interstitial Si near the interface of Si4O5N2 on Si(001), 1.2 Å into the Si from interface 1, bonded to 1 N + 1 O + 1 Si at charge +2, bonded to 1 N + 3 Si at charge 0 by HSE06 hybrid DFT (remark: one site in one model; shallow levels aren't counted) → stable charge with the Fermi level at the VBM of Si 2 e, stable charge with the Fermi level at the CBM of Si 0.00 e
Si-site vacancy near SiO2 on Si(001), model #3, 3.4 Å into Si from interface 1, 4-fold Si-coordinated site by TASK (remark: one site in one model; shallow levels aren't counted; a nearby site is lower; a lower state of another sort isn't counted; includes a wider rearrangement of the stack) → stable charge with the Fermi level at the VBM of Si 0.00 e, stable charge with the Fermi level at the CBM of Si -1 e
near-interfacial Pt_Si defect with H incorporated in Si3N4-on-Si(001), 3.9 Å from interface 1 on the Si side by r2SCAN meta-GGA (remark: one site in one model; shallow levels aren't counted) → stable charge with the Fermi level at the VBM of Si 1 e, stable charge with the Fermi level at the CBM of Si -1 e
O vacancy near the interface in ZrO2/SiO2/Si(001), 0.1 Å into amorphous SiO2 from interface 3 (second SiO2/ZrO2 interface), site bonded to 3 Zr by TASK (remark: one site in one model; shallow levels aren't counted) → stable charge with the Fermi level at the VBM of Si 1 e, stable charge with the Fermi level at the CBM of Si 0.00 e
complex of sulfur with a Si dangling bond (back-bonded to 2 Si + 1 O) in the near-interface region of HfO2 on Si(001), 0.5 Å beneath the top (001) surface of Si in contact with HfO2, interface 1 by HISS (remark: one site in one model; shallow levels aren't counted; a lower structure may be missing; the passivant also bonds to other atoms; the defect moves or rebonds away from this site) → stable charge with the Fermi level at the VBM of Si 1 e, stable charge with the Fermi level at the CBM of Si -1 e
Si vacancy defect near the (001) Si/Si2N2O interface, 0.9 Å into Si from interface 1, site bonded to 2 N and 2 Si by r2SCAN meta-GGA (remark: one site in one model; shallow levels aren't counted; a nearby site is lower; a lower state of another sort isn't counted; includes a wider rearrangement of the stack; the carrier is trapped on other atoms nearby; its rebonding leaves an atom further out short of a bond) → stable charge with the Fermi level at the VBM of Si 1 e, stable charge with the Fermi level at the CBM of Si -1 e